Computed values

Calculations on interstitial H in zinc-blende GaP (F-43m) (charge +1, no free-carrier scattering) with PBEsol (partly with r2SCAN force constants) + T-matrix and Boltzmann transport (remark: the same calculation in r2SCAN missed its lab check on dopants that give free carriers; the defect's scattering is probably a little low; rough, as an atom is too loosely held to be harmonic) yield a lattice thermal conductivity at 300 K (1e17 defects/cm³) of 95.6 W/(m K), a lattice thermal conductivity at 300 K (1e18 defects/cm³) of 87.1 W/(m K), a lattice thermal conductivity at 300 K (1e19 defects/cm³) of 61.2 W/(m K), a lattice thermal conductivity at 300 K (1e20 defects/cm³) of 29.4 W/(m K) and a lattice thermal conductivity at 300 K (1e21 defects/cm³) of 10.0 W/(m K).

Calculations on Ba replacing Al in wurtzite aluminum nitride (q = -1, without phonon-carrier scattering, orientational average) with HSE06 (partly with r2SCAN force constants) + T-matrix and Boltzmann transport (remark: the same calculation in r2SCAN missed its lab check on dopants that give free carriers; the defect's scattering is probably a little low; from a small supercell, whose images affect the defect strongly) yield a lattice thermal conductivity at 300 K (1e17 defects/cm³) of 336 W/(m K), a lattice thermal conductivity at 300 K (1e18 defects/cm³) of 314 W/(m K), a lattice thermal conductivity at 300 K (1e19 defects/cm³) of 237 W/(m K), a lattice thermal conductivity at 300 K (1e20 defects/cm³) of 99.8 W/(m K) and a lattice thermal conductivity at 300 K (1e21 defects/cm³) of 25.2 W/(m K).

With r2SCAN + T-matrix and Boltzmann transport, we obtain for Bi on C's site in C (Fd-3m) (charge +1, no free-carrier scattering) (remark: this method missed its lab check on dopants that give free carriers; rough, as it's largely extrapolated to long waves) a lattice thermal conductivity at 300 K (1e21 defects/cm³) of 77.2 W/(m K).

With PBEsol (partly with r2SCAN force constants) + T-matrix and Boltzmann transport, we obtain for Ti replacing In in indium gallium zinc oxide (ZnInGaO₄) (R3m) (ordered host, defect charge +1, defect density 1E20/cm³, carrier scattering of phonons omitted, direction-averaged) (remark: the same calculation in r2SCAN missed its lab check on dopants that give free carriers; the defect's scattering is probably a little low; the change in the bonds probably reaches beyond the atoms calculated; the real, disordered material conducts heat much less well) a lattice thermal conductivity at 300 K (free paths limited by boundaries to 20 nm) of 4.98 W/(m K), a lattice thermal conductivity at 300 K (free paths limited by boundaries to 100 nm) of 8.58 W/(m K) and a lattice thermal conductivity at 300 K (free paths limited by boundaries to 1000 nm) of 14.5 W/(m K).

With PBEsol (partly with r2SCAN force constants) + T-matrix and Boltzmann transport, we obtain for Co replacing Al in α-alumina (R3̄c) (isotropic average, -1 charge state, 3 unpaired spins, electron-phonon scattering not included) (remark: the same calculation in r2SCAN missed its lab check on dopants that give free carriers; the defect's scattering is probably a little low; leaves out scattering by the defect's spin or reorientation) a lattice thermal conductivity at 300 K (1e17 defects/cm³) of 36.5 W/(m K), a lattice thermal conductivity at 300 K (1e18 defects/cm³) of 36.4 W/(m K), a lattice thermal conductivity at 300 K (1e19 defects/cm³) of 35.5 W/(m K), a lattice thermal conductivity at 300 K (1e20 defects/cm³) of 30.2 W/(m K) and a lattice thermal conductivity at 300 K (1e21 defects/cm³) of 18.2 W/(m K).

Calculations on Be on a lattice site in diamond cubic silicon (Fd3̄m) (q = -2, n_def = 1 × 10²⁰ cm⁻³, no scattering by free carriers) with PBEsol (partly with r2SCAN force constants) + T-matrix and Boltzmann transport (remark: the same calculation in r2SCAN missed its lab check on dopants that give free carriers) yield a lattice thermal conductivity at 300 K (free paths limited by boundaries to 20 nm) of 13.9 W/(m K), a lattice thermal conductivity at 300 K (free paths limited by boundaries to 100 nm) of 30.4 W/(m K) and a lattice thermal conductivity at 300 K (free paths limited by boundaries to 1000 nm) of 57.7 W/(m K).

Calculations on Na on Ga's site in zinc-blende GaAs (F-43m) (charge -2, no free-carrier scattering) with HSE06 (partly with r2SCAN force constants) + T-matrix and Boltzmann transport (remark: the same calculation in r2SCAN missed its lab check on dopants that give free carriers; the defect's scattering is probably a little low) yield a lattice thermal conductivity at 300 K (1e17 defects/cm³) of 46.0 W/(m K), a lattice thermal conductivity at 300 K (1e18 defects/cm³) of 44.4 W/(m K), a lattice thermal conductivity at 300 K (1e19 defects/cm³) of 36.6 W/(m K), a lattice thermal conductivity at 300 K (1e20 defects/cm³) of 20.8 W/(m K) and a lattice thermal conductivity at 300 K (1e21 defects/cm³) of 7.35 W/(m K).

Calculations on Ga replacing In in c-indium oxide (S₆ site of the In sublattice, net charge +2, 1x10^20 defects per cm^3, ignoring scattering by free electrons and holes) with r2SCAN + T-matrix and Boltzmann transport (remark: this method missed its lab check on dopants that give free carriers; the defect's scattering is probably a little low; rough, as an atom is too loosely held to be harmonic) yield a lattice thermal conductivity at 300 K (with only the defect's force-constant change) of 9.09 W/(m K).

With r2SCAN + T-matrix and Boltzmann transport, we obtain for O on Ge's site in diamond-cubic Ge (Fd-3m) (neutral, O relaxed off the site) (remark: this method missed its lab check; rough, as it's largely extrapolated to long waves; rough, as an atom is too loosely held to be harmonic; sensitive to a small gap between the defect's levels) a lattice thermal conductivity at 300 K (1e21 defects/cm³) of 7.18 W/(m K).

Calculations on Zn on Ga's site in β-Ga2O3 (C2/m) (tetrahedral Ga site, charge -1, no free-carrier scattering, 1e20 defects/cm³, averaged over directions) with PBEsol (partly with r2SCAN force constants) + T-matrix and Boltzmann transport (remark: the same calculation in r2SCAN missed its lab check on dopants that give free carriers; the defect's scattering is probably a little low) yield a lattice thermal conductivity at 300 K (with only the defect's force-constant change) of 16.0 W/(m K).

With PBEsol (partly with r2SCAN force constants) + T-matrix and Boltzmann transport, we obtain for Ba replacing C in 3C-silicon carbide (F4̄3m) (q = +4, n_def = 1 × 10²⁰ cm⁻³, no scattering by free carriers) (remark: the same calculation in r2SCAN missed its lab check on dopants that give free carriers; the defect's scattering is probably a little low; from a small supercell, whose images affect the defect strongly) a lattice thermal conductivity at 300 K (free paths limited by boundaries to 20 nm) of 25.4 W/(m K), a lattice thermal conductivity at 300 K (free paths limited by boundaries to 100 nm) of 52.6 W/(m K) and a lattice thermal conductivity at 300 K (free paths limited by boundaries to 1000 nm) of 87.2 W/(m K).

With HSE06 (partly with r2SCAN force constants) + T-matrix and Boltzmann transport, we obtain for As on N's site in BN (F-43m) (charge +2, no free-carrier scattering, 1e20 defects/cm³) (remark: the same calculation in r2SCAN missed its lab check on dopants that give free carriers; the defect's scattering is probably a little low; rough, as its electronic state depends on the k-points; the force constants are rough) a lattice thermal conductivity at 300 K (free paths limited by boundaries to 20 nm) of 50.2 W/(m K), a lattice thermal conductivity at 300 K (free paths limited by boundaries to 100 nm) of 104 W/(m K) and a lattice thermal conductivity at 300 K (free paths limited by boundaries to 1000 nm) of 161 W/(m K).